First-principles data

HSE06 run on alpha-Al2O3 [R-3c], (Y_Al–La_Al) defect complex, charge -1, spin 1/2, about C1 symmetry, nucleus: La with 9 O at 2.18 to 3.06 Å, part of the defect, 3.37 Å from the atom with the most spin (remark: hardly checked against measurements for such a metal; the isotropic part lacks core polarization) finished: isotropic part of the ¹³⁹La hyperfine tensor = 123 MHz, anisotropic HF constant b of ¹³⁹La (defined by A∥ = a + 2b) = 7.80 MHz
B3LYP-D4/C-PCM run on Ge(GeH3)(SiH3)2-H (solvent: water), before any attack on the bond shown by the dash finished: Ge(central)–H(leaving) bond length = 1.547 Å